First-principles data

Compound; Case; Functional; Remark; Potential energy relative to the slab at rest and the projectile at infinity [eV]
Si(111), with one H on each top Si atom, after 5.2 exchanges per nm² of H for Cl; one impact of a neutral 50 eV Ar atom, incident along the normal, aimed at a point 0.1 Å from the highest Si atom, on a line that passes 0.10 Å from H 1.5 Å above the top and 0.10 Å from Si at the top, slab at 0 K, at the moment of the greatest force on the projectile; RPBE on r2SCAN geometries; "not checked against measurements; one trajectory, not a mean"; 12.86
amorphous SiO2 with OSiMe3 and OH coverages of 2.1 and 2.1 nm⁻² respectively; one impact of a neutral 25 eV Ar atom, θ = 0°, aim point 0.1 Å from the topmost Si atom, impact parameters 1.55 Å to H at 1.8 Å above the top and 1.67 Å to H at 1.9 Å above the top, T = 0 K, at peak force on the projectile; r2SCAN; "not checked against measurements; one trajectory, not a mean; a learned potential made the glass"; 13.45
bare MgO(100) surface; one impact of a neutral 15 eV Ar atom, θ = 0°, impact point 0.1 Å from the topmost atom, O, trajectory 0.09 Å from top-level O and 0.10 Å from Mg lying 2.1 Å beneath the top, T = 0 K, at the instant of maximum force on the projectile; RPBE on r2SCAN geometries; "not checked against measurements; one trajectory, not a mean"; 6.56
a-Al2O3 with F (reconstructed); one impact of a neutral 50 eV Ar atom, θ = 0°, impact point 0.1 Å from the uppermost Al atom, impact parameter 0.84 Å to an F at +1.3 Å and 0.10 Å to an Al at 0 Å relative to the top, Ts = 0 K, at the instant of maximum projectile force; r2SCAN; "not checked against measurements; one trajectory, not a mean; a learned potential made the glass"; 11.63
O/Mo(110) (2×1), θ = 0.5 ML, threefold-hollow adsorption; one impact of a neutral 50 eV Ar atom, incident at 75° from the normal, on a line that passes 1.77 Å from O 1.1 Å above the top and 0.94 Å from O 1.1 Å above the top, slab at 0 K, at the moment of the greatest force on the projectile; r2SCAN; "not checked against measurements; one trajectory, not a mean"; 4.99
freestanding 1L h-BN; one impact of a neutral 25 eV H atom, incident along the normal, on a line that passes 0.71 Å from B at the top and 0.73 Å from N at the top, slab at 0 K, at the moment of the greatest force on the projectile; r2SCAN+rVV10 on r2SCAN geometries; "not checked against measurements; one trajectory, not a mean"; 10.48
rearranged form of bare β-Si3N4(0001); one impact of a neutral 25 eV H atom, incident along the normal, aimed at a point 0.1 Å from the highest Si atom, on a line that passes 0.10 Å from Si 0.6 Å below the top and 1.66 Å from N at the top, slab at 0 K, at the moment of the greatest force on the projectile; RPBE on r2SCAN geometries; "not checked against measurements; the pseudopotentials make the closest collision's repulsion too low; one trajectory, not a mean"; 24.12